First-principles data

Crystal, Symmetry, Method, Result
Sc6MgZn5, Immm, r2SCAN meta-GGA, elastic constant (C11) 157 GPa; elastic constant (C12) 55.9 GPa; elastic constant (C13) 13.9 GPa; elastic constant (C22) 106 GPa; elastic constant (C23) 61.3 GPa; elastic constant (C33) 154 GPa
Y2Ni4AlGe3, "P-4m2, no. 115", r2SCAN meta-GGA, elastic constant (C11) 220 GPa; elastic constant (C12) 63.6 GPa; elastic constant (C13) 110 GPa; elastic constant (C33) 192 GPa; elastic constant (C44) 67.0 GPa; elastic constant (C66) 47.2 GPa